DFT results

## amorphous hydrogenated silicon-rich nitride (SiN:H) with 13 atomic percent hydrogen (simulation cell Si52N56H16), reaction Si-H + HF → Si-F + H2 of one molecule with one Si-H bond, at one 1.48 Å bond picked as typical, with the attacked Si bonded to 1 H, 2 N and 1 Si, and the leaving H to 1 Si
r²SCAN+rVV10 results
remark: not checked against measurements; the glass is a bond-switching model
E(pre-reaction complex) − E(empty glass) − E(free molecule): -0.80 eV